Computed values

According to HSE06 on r2SCAN geometries, heavily rhenium-doped β-Ga2O3 (C2/m) with dopants occupying 8.33% of the gallium sites (3.2×10²¹ atoms/cm³) (r2SCAN cell dimensions of the dopant-free crystal, periodic neutral dopants on 6-coordinate sites with O ligands, spin-orbit effects excluded) (remark: not checked against measurements) has a calculated mean energy of the in-gap dopant band (minority spin, VBM = 0) of 4.04 eV, a calculated bottom of the in-gap minority-spin impurity band, measured from the valence band maximum of 3.84 eV, a calculated minority-spin in-gap impurity band maximum above the valence band edge of 4.15 eV, an occupation of the minority-spin impurity band in the band gap of 100 %, a Re-projected weight of the in-gap impurity band (minority spin) of 83 % and a weight on the first coordination shell of Re of the minority-spin impurity band (IB) within the bandgap of 7 %.

According to r2SCAN ΔSCF on r2SCAN+rVV10 geometries, a surface Al atom (bonded to 6 Ru and 3 Al, and to Ru of the adsorbate; 0.1 Å below the adsorbate-free surface's top heavy atom; one of 2 alike) beside intact adsorbed (2,4-dimethylpentadienyl)(ethylcyclopentadienyl)ruthenium on bare RuAl(110) (coverage 1.00 per nm²) (remark: its lab check passed, but had no case like this; partly dissociated, with a bond stretched by over 18%; its calibration, in a metal, may not carry over) has an Al 2p3/2 binding energy (referenced to the Fermi level, calibrated to one measured line) of 71.71 eV.

At the optB88-vdW//rev-vdW-DF2 level, the surface reaction CHCNH* → CHCN* + H* over θ-CuAl2(101) (Al/Cu termination) (remark: the same calculation in rev-vdW-DF2 missed its lab check) shows an activation energy from the adsorbed reactant of 1.18 eV.

According to HISS, near-interface Sn_Ga in an a-Al2O3/a-InGa3Zn2O8 stack (0.7 Å from interface 1 in a-InGa3Zn2O8, coordinated by 4 O) (remark: one site in one model; a metastable level in HSE06; the glass itself may hold the carrier; includes a wider rearrangement of the stack; not converged with the cell's size; the same calculation in HSE06 missed its lab check) has a (0/-1) charge transition level above the a-InGa3Zn2O8 VBM of 2.94 eV.

At the DFT-r2SCAN level, a Sb(Hf) center in hafnium zirconate (Pc) (M_tot = 0 μ_B at q = +1, M_tot = 1 μ_B at q = 0) (remark: one charge is never the lowest (negative U); the host also self-traps holes; such barriers missed their lab check, and real ones can be far lower) shows a classical hole-capture energy barrier from the crossing of the configuration-coordinate curves, initial charge 0 of 0.57 eV and a hole capture barrier from Marcus theory (initial charge state 0) of 0.40 eV.

At the HSE06 ΔSCF on r2SCAN geometries level, the Sc(Si)–Cl(C) center in 4H-carborundum (P63mc) (4H polytype, charge -2, on the C site with 4 Si at 1.88 to 1.90 Å and the Si site with 4 C at 1.88 to 1.89 Å, atom: Cl with 3 Si at 2.12 to 2.57 Å and 1 Sc at 2.31 Å, part of the defect) (remark: such values missed their lab check, which had only other elements) shows a Cl 2p core-level binding energy shift relative to substitutional Cl on the C site in charge state +3 of -3.06 eV.

At the RPBE on r2SCAN geometries level, vacancy-assisted niobium migration in trinickel silicide (Pm-3m) (Ni-substitutional, in a pair with V_Ni, rich limits at Δμ_i = 0 or zero vacancy formation energy, whichever is reached first, without other compounds) (remark: the same calculation in r2SCAN missed its lab check; an upper bound; diffusion in real samples may be far faster) shows an activation energy of diffusion with equilibrium vacancies, Ni-rich of 1.97 eV and an activation energy of diffusion with equilibrium vacancies, Si-rich of 1.40 eV.

According to HSE06 on r2SCAN geometries, interstitial Be at the threading mixed (a+c) dislocation in aluminium nitride (P63mc) (slip vector 1/3⟨11-23⟩, slip plane (1-100), line sense [0001], minimum-energy core found, single defect in a cell 10.0 Å long along the line) (remark: not checked against measurements) has a thermodynamically stable defect charge state at the core, midgap Fermi level of 0.00 e, an equilibrium charge state q in the bulk for E_F = E_VBM + E_g/2 of 2 e, a core-site defect level (+2/0) above bulk E_v of 2.48 eV, a core-site defect level (0/-2) above bulk E_v of 3.95 eV, a +2/+1 charge-state transition energy in the bulk crystal, away from the dislocation, referenced to the bulk valence band edge of 3.64 eV and a +1/0 charge-state transition energy in the bulk crystal, away from the dislocation, referenced to the bulk valence band edge of 4.36 eV.

According to PBEsol ΔSCF on HSE06 geometries, an O atom (bonded to 2 Al at 1.75 to 1.85 Å and 1 Ga at 1.96 Å; 3.9 Å from the defect's centre; 1.1 Å into the amorphous Al2O3 from the interface at the Ga face (0001) of GaN) at an N vacancy (charge +3; 1.5 Å into the GaN from the interface at the Ga face (0001) of GaN) in a stack of Al2O3-on-GaN heterostructure with (0001) substrate orientation (remark: atoms' shifts narrowly missed their lab check; one small model of the interface; the glass has partly ordered; includes a wider rearrangement of the stack; atoms move off their sites) has an O 1s BE shift vs. the same atom without the defect of 1.68 eV, an initial-state contribution to the O 1s core-level shift relative to the same atom without the defect of 1.57 eV and an O 1s ΔBE, final-state part (with defect minus without, same atom) of 0.11 eV.

According to LAK on r2SCAN geometries, an O atom (bonded to 2 In, 1 Ga and 1 Zn; 2.77 Å from the defect) at an O vacancy with one H 2.1 Å away (charge -1; as H on metal; the missing O was bonded to 2 Ga and 1 Zn; the metals nearest to the vacant site are Ga at 1.6 Å, Zn at 1.9 Å, Ga at 1.9 Å, Ga at 2.7 Å and Zn at 3.4 Å) in amorphous indium gallium zinc oxide with an atomic ratio of In:Ga:Zn = 2:1:1 (remark: such values missed their lab check; a learned potential made the glass; it may ionize in a larger cell; metals trap two of the electrons, and in HSE06 such forms are almost never as stable as charge +1) has a C_Q(¹⁷O) of 3.12 MHz.

At the RPBE on rescaled rev-vdW-DF2 geometries level, interstitial H beneath the Si-terminated (011) surface of MnP-type RhSi (axes b < a < c, weakest-bound H of an adlayer of 10.1 atoms/nm² (8 per cell) moved below the surface to its most stable site 2.15 to 4.3 Å deep, other H atoms left on the surface) (remark: the same calculation in rev-vdW-DF2 missed its lab check on pure metals) shows an energy relative to the H adatom of 1.08 eV.

At the transition-state theory on r2SCAN+rVV10 level, one manganese atom adsorbed on a 1T-phase HfSe2 monolayer (remark: this method missed its lab check on barriers; may depend on the cell and k-mesh) shows a rate constant k_hop(25 °C) per path, easiest direction of 2500 s⁻¹, a rate constant k_hop(100 °C) per path, easiest direction of 170000 s⁻¹, a rate constant k_hop(250 °C) per path, easiest direction of 2.2e+07 s⁻¹ and a rate constant k_hop(400 °C) per path, easiest direction of 3.2e+08 s⁻¹.

At the r2SCAN on r2SCAN+rVV10 geometries level, an N atom (in H3N2; bonded to 2 H and N; accepting an H bond from N, donating an H bond to N) of the adsorbed product of the step NH2* + N2H4 → NHNH2* + NH3 on GaN(10-10) with one NH2 on each surface Ga atom and one H on each surface N atom (adsorption density 1.01 nm⁻²) (remark: the product may have lower forms) shows a Bader atomic charge q(N) in the electronic ground state of -0.86 e, a net Bader charge of the core-ionized nitrogen atom, core-hole charge included of -0.95 e and a Bader electrons gained by the adsorbate upon core-hole creation (overestimates the charge transfer) of 0.26.

According to RPBE//rev-vdW-DF2, the reaction Ru(Me-amd)2(CO)2* → Ru(Me-amd)(CO)2* + Me-amd* on Ru(0001) precovered with 4.4 C2H5 per nm² (1.59 nm² cell, Me-amd: N,N'-dimethylacetamidinate) (remark: the layer rearranges into a higher form than its reference, and a lower one may exist; the search may have missed a lower arrangement of the layer; the clean surface was searched harder than the layer; DFT didn't follow the whole path; it binds differently on the clean surface) has an E_TS(covered) − E_TS(clean), both relative to the gas phase of 3.96 eV.

According to DFT-r2SCAN, a Zn atom (bonded to 5 O; 3.39 Å from the defect) at an O vacancy holding one H (charge +1; as H on metal; the missing O was bonded to 1 In and 2 Zn; nearest metals Zn at 1.8 Å, In at 2.0 Å, Zn at 2.6 Å, Zn at 3.4 Å and Zn at 3.4 Å) in amorphous indium gallium zinc oxide with an atomic ratio of In:Ga:Zn = 2:1:3 (remark: not checked against measurements; a learned potential made the glass; without the cell's charged background, about 0.2 eV higher per unit of positive charge; with the core hole its sign may differ) has an initial-state Zn 1s core-level binding energy shift relative to the Zn average in the defect-free film of -0.19 eV and a defect-induced initial-state shift in the Zn 1s binding energy of the same atom of 0.05 eV.

According to RPBE on r2SCAN+rVV10 geometries, the Ru/o-ZrO2/Ru stack in short circuit ((111)-oriented Pca2_1 film, (0001)-oriented metal) (6 cation planes thick, hcp Ru strained to fit the film, abrupt single-domain model, polarization counted from cubic fluorite, with 1/2 O removed and 1/2 F added for each outermost cation at its top interface, polarized away from the top interface) (remark: the same calculation in HSE06 missed its lab check) has an n-type Schottky barrier with polarisation pointing away from the interface of 1.23 eV, an electron barrier Φ_e at the interface with positive bound polarization charge of 1.65 eV, a p-type Schottky barrier with polarisation pointing away from the interface of 2.68 eV and a hole barrier height for polarization directed toward the interface of 2.26 eV.

According to r2SCAN with HSE06 band edges, a Bi(Zn) center in MgZnO2 (Pmc21) (alloy with ordered site occupancies) (remark: a further charge may be stable) has a lower end of the stable charge-state range of 0.00 e.

At the DFT-r2SCAN level, a Zn atom (bonded to 4 O; 2.65 Å from the defect) at an O vacancy (charge 0; the missing O was bonded to 1 Ga and 3 Zn; nearest metals Zn at 1.5 Å, Ga at 1.6 Å, Zn at 2.0 Å, Zn at 2.7 Å and Zn at 3.5 Å) in amorphous indium gallium zinc oxide with an atomic ratio of In:Ga:Zn = 1:3:6 (remark: such values missed their lab check; a learned potential made the glass; the sign means little, as η is near 1) shows a zinc-67 quadrupolar coupling C_Q of 29.5 MHz and a η_Q of 0.93.

At the TASK on r2SCAN geometries level, GaAs:Ti (F-43m, N_Ti = 6.9×10²⁰ cm⁻³, 3.12% of Ga sites) (ordered neutral dopants, r2SCAN lattice parameters of the pristine host, site symmetry -42m, spin-orbit coupling neglected) (remark: not checked against measurements; another form is close in energy, and other methods may prefer it) shows a calculated centroid of the second-lowest majority-spin Ti-d-derived gap state relative to E_VBM of 1.22 eV, a calculated bottom of the second-lowest majority-spin Ti d level in the gap (above the valence band edge) of 1.17 eV, a calculated top of the second-lowest majority-spin Ti d level in the gap (above the valence band edge) of 1.27 eV, a filling of the second-lowest in-gap Ti d level (majority spin) of 0.0 % and a share on Ti of the second-lowest majority-spin Ti d level in the gap of 82 %.

At the harmonic transition-state theory on RPBE//rev-vdW-DF2 level, HCl* decomposition into Cl* and H* on the Si-terminated (10-12) surface of NbSi2 precovered with 3.9 SiCl species per nm² (in-plane cell area 1.53 nm²) shows a log10(k_f/s⁻¹) at 200 °C of 8.0, a log10(k_f/s⁻¹) at 300 °C of 8.6, a log10(k_f/s⁻¹) at 400 °C of 9.0, a log10 of the site-normalized backward rate constant in s⁻¹ at unit coverages, 300 °C of 4.9 and a decadic logarithm of the reactive sticking coefficient at 300 °C in the absence of blocking by the layer of -6.3.

At the rev-vdW-DF2 level, the reaction CuI(g) → Cu(s) + 1/2 I2(g) (remark: this method missed its lab check, putting depositions too far uphill) shows an E_elec(products) − E_elec(reactants) of -1.65 eV, a free energy of reaction, ΔG_r, at 200 °C and a partial pressure of 1 bar for each gas of -1.17 eV, a free energy of reaction, ΔG_r, at 300 °C and a partial pressure of 1 bar for each gas of -1.08 eV and a free energy of reaction, ΔG_r, at 400 °C and a partial pressure of 1 bar for each gas of -0.99 eV.

According to RPBE + harmonic transition-state theory on rescaled rev-vdW-DF2 geometries and vibrations, diffusion of O toward the bulk at the Si/Ti-terminated Ti5Si3(0001) surface (2.1 × 10¹⁴ O atoms/cm², from the preferred adsorption site to the preferred site up to 2.15 Å below the surface) (remark: not checked against measurements) has a log₁₀ k (T = 200 °C, k in s⁻¹) of -0.6, a log₁₀ k (T = 300 °C, k in s⁻¹) of 1.8 and a log₁₀ k (T = 400 °C, k in s⁻¹) of 3.4.

According to DFT-r2SCAN, α-Ga2O3 (R-3c) with Ti on 3.12% of the Ga sites (1.3×10²¹ cm⁻³) (periodic array of neutral dopants, at the undoped r2SCAN lattice, site symmetry 1) (remark: not checked against measurements; another form is close in energy, and other methods may prefer it) has an average relative change in lattice parameter for an unconstrained cell of 0.153 %, a lattice strain parallel to c on releasing the cell constraint of 0.182 %, a stress-free strain perpendicular to c of 0.139 %, a solute lattice expansion coefficient (linear strain per solute number density) of 1.18 Å³ and a calculated lattice-strain component of ΔE_g upon doping of -0.051 eV.

At the DFT-r2SCAN level, RuSi (Pm-3m) (under a constant hydrostatic pressure of 8 GPa, in tension along [100], other stresses relaxed, stress and strain counted from the hydrostatic state) (remark: past the first instability in r2SCAN) shows a lateral strain ε_lat normal to the plane containing the load axis and [010] at 10% longitudinal tensile strain of -2.5 %, a lateral strain ε_lat normal to the plane containing the load axis and [010] at 10.9% longitudinal tensile strain of -2.8 %, a lateral strain ε_lat normal to the plane containing the load axis and [010] at 12.5% longitudinal tensile strain of -3.4 % and a lateral strain ε_lat normal to the plane containing the load axis and [010] at 15% longitudinal tensile strain of -4.4 %.